Calculated properties

According to revTPSS, a niobium-on-hafnium substitution (site 2 of 2) in Hf3TiC4 (#65) (with 16.7% niobium) has a mean density of states in a window of roughly ±0.4 eV centred on EF of 0.184 states/eV per atom.
According to DFT-LDA, a neutral nitrogen vacancy defect (site 5 of 8) in Ge5SnN8 (#6) (pure-element reservoirs, 28-atom supercell) (remark: doubtful: it includes the strain energy of another functional's geometry) has a formation enthalpy of 1.6 eV.
According to rSCAN, GaAl5N6 (#156) has a computed max. energy gap near EF of 3.467 eV and a computed HOMO-LUMO energy gap ΔEHL of 3.467 eV.
At the rev-vdW-DF2 level, a (010)-oriented CoWP surface (#62) (d_slab = 7.4 Å) (remark: doubtful: it includes the strain energy of another functional's geometry) shows an E_surf of 2.9 J/m^2.
At the r²SCAN level, a neutral copper vacancy defect in Cu3TeS3Cl (#160) (periodic cell with 32 atoms) shows a mean radial displacement of the defect's first coordination shell (positive outward) of 0.015 angstrom and a largest displacement of a host atom of 0.122 angstrom.
At the WC level, a free-standing 2D crystal of Hf4Se3STe4 shows a computed bandgap of 0.0 eV.
According to r²SCAN+D4, a (11-20) slab of AlN (aluminum nitride) (d_slab = 9.4 Å) has an ionization energy of 6.0 eV. Experiment gives AlN (P63mc) an ionisation energy of 9.5 eV (air-exposed epitaxial film, unchanged after sputter and anneal, synchrotron ARUPS).
At the SCAN level, Bi substituting for Se (site 3 of 3) in Sn4S5Se3 (Pm) (1 in 6) shows a computed HOMO-LUMO energy gap ΔEHL of 0.000 eV.
According to r²SCAN, a sulfur-on-nitrogen substitution (next to 1 Nb and 5 Ti) in ZrTi3NbN5 (#107) (with 10% sulfur) has a lattice parameter along the a axis of 3.068 angstrom, a c-axis length of 24.65 angstrom, an average nearest-neighbor distance at the 6-coordinate dopant site of 2.578 angstrom and an atomic volume change ΔΩ/Ω0 of 11.72 %.
According to DFT-LDA, a (110)-oriented B2 nickel monoaluminide surface (d_slab = 4.1 Å) has a mean density of states in a window of roughly ±0.2 eV centred on EF of 0.701 states/eV per atom.
At the PBE+D3(BJ) level, a free-standing 2D crystal of Sb2STe2 (#12) (number of layers: 1) shows an ionization energy of 5.0 eV.
At the RPBE level, a (110)-oriented fcc lanthanum surface (#225) (d_slab = 10.9 Å) shows a work function Φ of 2.7 eV. In experiments on La (α, hexagonal, P63/mmc), the work function is 3.5 eV.
According to DFT-LDA, a neutral interstitial hydrogen atom in WO3 (tungsten trioxide) (#221) (periodic cell with 32 atoms) has a M_tot per cell of 0.918 μ_B and a max. atomic spin moment ms of 0.218 μ_B.
According to SCAN, LiZr2Sb3 (#115) has a computed bandgap of 0.0 eV.
According to GGA-PBE, NaLi2Cu3Cl6 (#157) has a crystal density of 2.827 g/cm^3, an average nearest-neighbour interatomic distance of 2.375 angstrom, a lattice parameter along the a axis of 6.841 angstrom, a c-axis length of 6.381 angstrom, a mean nearest-neighbour (NN) distance of lithium for a coordination number of 4 of 2.350 angstrom and a mean nearest-neighbour (NN) distance of sodium for a coordination number of 4 of 2.668 angstrom.
At the r²SCAN level, TiWC (#156) shows a lattice parameter along the a axis of 3.001 angstrom and a c-axis length of 4.818 angstrom.
According to HSE, a (001)-oriented alpha-cristobalite silica surface (#96) (d_slab = 8.8 Å) has an E_vac − E_CBM of 4.0 eV. Experimentally, SiO2 (phase not stated) has an electron affinity of 0.9 eV.
At the r²SCAN level, a (100) slab of BaZrO3 (barium zirconate) (#140) (d_slab = 11.9 Å) shows an average nearest-neighbour interatomic distance of 2.161 angstrom, a geometric slab thickness excluding atomic radii of 11.00 angstrom and a minimum interatomic distance of 1.921 angstrom.
According to rev-vdW-DF2, an antimony-on-molybdenum substitution in NbMoS2Se2 (#187) (on 1 of 4 sublattice sites) has a mean density of states in a window of roughly ±0.4 eV centred on EF of 0.615 states/eV per atom.
According to HSE, Y3InAlN5 (#44) has a computed bandgap of 2.0 eV.
According to GGA-PBEsol, a neutral magnesium vacancy defect in wurtzite magnesium telluride (#186) (periodic cell with 36 atoms) has a M_tot per cell of 2 μ_B and a max. atomic spin moment ms of 0.198 μ_B.
At the GGA-PBE level, a (110)-oriented slab of CdSe (cadmium selenide) (thickness ≈ 13 Å) shows an ionization energy of 5.7 eV.
At the DFT-LDA level, a (11-20)-oriented YScAlN3 surface (#156) (d_slab = 9.6 Å) shows a computed minimum direct energy gap of 1.342 eV.
At the GGA-PBEsol level, Hf3Ge3N8 (#146) shows a computed max. energy gap near EF of 1.121 eV and a computed HOMO-LUMO energy gap ΔEHL of 1.121 eV.